First-principles data

MgZnGe2O6 [R3]
functional: PBE+D3(BJ)
average electron effective mass: 0.27 m_0